{"compound": "amorphous InGaZnO4", "system": "O atom (neighbours Ga at 1.84 Å (which has 4 O), Zn at 1.91 Å (4 O), Zn at 2.24 Å (4 O), In at 2.27 Å (5 O)), melt-quench model no. 2, without defects, 1 eV smearing, energy calibration from the experimental ZnO peak position", "method": "r2SCAN with a full core hole", "remark": "such values missed their lab check; a learned potential made the glass", "oxygen K-edge XAS onset (0.25 Mb cross-section threshold) [eV]": 532.33, "absorption-weighted mean photon energy ⟨E⟩ at the O K edge from 528 to 548 eV [eV]": 538.43, "1st peak energy in O K-XANES (of 4 peaks) [eV]": 534.3, "O K-edge photoabsorption peak location (no. 2 of 4) [eV]": 536.2, "energy of the 3rd of 4 absorption maxima at the oxygen K edge [eV]": 538.5, "X-ray absorption peak energy Ep (O K edge, 4th of 4 peaks) [eV]": 544.4}